Calculated properties

Q: What does r²SCAN give for CeY3Rh4P4 (C2, No. 5)?
A: The shortest Rh nearest-neighbour distance is 2.315 angstrom and the distance from rhodium to the furthest atom in its first coordination sphere is 2.358 angstrom.